First-principles data

Crystal	Symmetry	System	Theory	Result
YbBi2O4I	P4/mmm	-	HISS	density of states within about 0.4 eV of the Fermi level 0.432 states/eV per atom
D022 tantalum trialuminide	-	Sb_{Al} (site 1 of 2), 1 out of 27	r2SCAN+SOC	density of states within about 0.4 eV of the Fermi level 0.241 states/eV per atom
epsilon-Ti2N	P42/mnm	K substituting for Ti, 1 in 16	OFR2	density of states within about 0.4 eV of the Fermi level 0.603 states/eV per atom
rock-salt YS	Fm-3m	Te substituting for S, 1 in 16	DFT (LDA)	density of states within about 0.4 eV of the Fermi level 0.473 states/eV per atom
tetragonal Ba₂PdCu₃Sb₄	P4̄m2, no. 115	neutral V_{Ba}, periodic cell with 30 atoms	DFT-PBEsol	density of states within about 0.4 eV of the Fermi level 0.424 states/eV per atom
monoclinic Sc₃RhZn₈	Cm, no. 8	neutral V_{Sc} (next to 3 Rh, 1 Sc and 12 Zn), periodic cell with 36 atoms	r2SCAN+SOC	density of states within about 0.4 eV of the Fermi level 0.492 states/eV per atom
tetragonal PdZn₃	I4/mmm, no. 139	neutral V_{Pd}, periodic cell with 36 atoms	r2SCAN+D3(BJ)	density of states within about 0.4 eV of the Fermi level 0.232 states/eV per atom
hexagonal NbMoRuC	P6̄m2, no. 187	-	DFT-PBEsol	density of states within about 0.4 eV of the Fermi level 0.608 states/eV per atom
trigonal Hf₃Au₂CuAl₃	P31m, no. 157	-	hybrid DFT (HSE06)	density of states within about 0.4 eV of the Fermi level 0.301 states/eV per atom
trigonal ordered W₁.₅Mo₁.₅CrN₄	P3m1, no. 156	C_{N} (site 8 of 8), dopant: C, 12.5%	TASK	density of states within about 0.4 eV of the Fermi level 0.432 states/eV per atom
trigonal Ca₃LaZn₈	P3, no. 143	-	DFT (r2SCAN)	density of states within about 0.4 eV of the Fermi level 0.458 states/eV per atom
orthorhombic WMoRuNi	Pmmm, no. 47	neutral W_{Ni}, periodic cell with 32 atoms	r2SCAN+rVV10	density of states within about 0.4 eV of the Fermi level 0.668 states/eV per atom
tetragonal La₂RhCo₃As₄	P4̄m2, no. 115	Sc_{La}, dopant: Sc, 25%	DFT (r2SCAN)	density of states within about 0.4 eV of the Fermi level 0.519 states/eV per atom; spin polarisation near the Fermi level 0.28 %; net spin moment of the cell 2.292 μB; largest spin moment on one atom 1.349 μB
ScZrPSe	R3m	neutral Se vacancy, 52-atom cell	DFT (LDA)	density of states within about 0.4 eV of the Fermi level 0.398 states/eV per atom
tetragonal Y₃TaPd₁₂	P4/mmm, no. 123	-	r2SCAN+SOC	density of states within about 0.4 eV of the Fermi level 0.262 states/eV per atom
rhombohedral Pt₂Sn₃	R3̄c, no. 167	-	hybrid DFT (HSE06)	density of states within about 0.4 eV of the Fermi level 0.330 states/eV per atom
V2Bi	I4/mmm	-	optPBE-vdW	density of states within about 0.4 eV of the Fermi level 0.793 states/eV per atom
orthorhombic YPtSi	Pnma, no. 62	Hf_{Y}, 1 out of 8	optB88-vdW	density of states within about 0.4 eV of the Fermi level 0.394 states/eV per atom
La2Rh3AlSi4	P-4m2	neutral Rh vacancy (5-fold site), 30-atom cell	LAK	density of states within about 0.4 eV of the Fermi level 0.450 states/eV per atom
hexagonal Y₆RuIn₂	P6̄2m, no. 189	neutral In_{Ru}, periodic cell with 54 atoms	DFT-PBEsol	density of states within about 0.4 eV of the Fermi level 1.242 states/eV per atom
V15Ru	Pm-3m	neutral V vacancy (site 2 of 4), 32-atom cell	vdW-DF2	density of states within about 0.4 eV of the Fermi level 1.409 states/eV per atom
Mg4Au2Zn	R-3m	neutral Mg vacancy (13-fold site), 28-atom cell	optB86b-vdW	density of states within about 0.4 eV of the Fermi level 0.343 states/eV per atom
Ta7VC8	P-1	neutral Ta vacancy (site 4 of 4), 32-atom cell	DFT (r2SCAN)	density of states within about 0.4 eV of the Fermi level 0.316 states/eV per atom
cubic V₆RhPt	Pm3̄, no. 200	Ir_{Rh}, 1 out of 4	DFT-PBEsol	density of states within about 0.4 eV of the Fermi level 1.087 states/eV per atom
YRhPtSi2	Cmme	-	vdW-DF3-opt1	density of states within about 0.4 eV of the Fermi level 0.368 states/eV per atom
VIr3	Pm-3m	Sb substituting for V, 1 in 8	r2SCAN+D3(BJ)+SOC	density of states within about 0.4 eV of the Fermi level 0.572 states/eV per atom
AgInSbS4	Imma	Br substituting for S (next to 1 Ag, 1 In and 2 Sb), 1 in 16	DFT (r2SCAN)	density of states within about 0.4 eV of the Fermi level 0.287 states/eV per atom
orthorhombic Y₅Rh₂Au	Fmmm, no. 69	neutral V_{Rh}, periodic cell with 32 atoms	hybrid DFT (HSE06)	density of states within about 0.4 eV of the Fermi level 0.727 states/eV per atom
W2Re2SSe7	P1	-	rVV10	density of states within about 0.4 eV of the Fermi level 0.401 states/eV per atom
monoclinic Sc₄O	C2/c, no. 15	Lu_{Sc} (14-fold site), 1 out of 24	DFT-PBEsol	density of states within about 0.4 eV of the Fermi level 1.352 states/eV per atom
Sc2AsSe	P4/mmm	neutral As-on-Se antisite, 32-atom cell	WC	density of states within about 0.4 eV of the Fermi level 0.373 states/eV per atom
monoclinic pentavanadium octasulfide	C2/m, no. 12	Cu_{V} (site 1 of 3), 1 out of 10	DFT-PBEsol	density of states within about 0.4 eV of the Fermi level 0.703 states/eV per atom; spin polarisation near the Fermi level 10.20 %; net spin moment of the cell 4.043 μB; largest spin moment on one atom 1.318 μB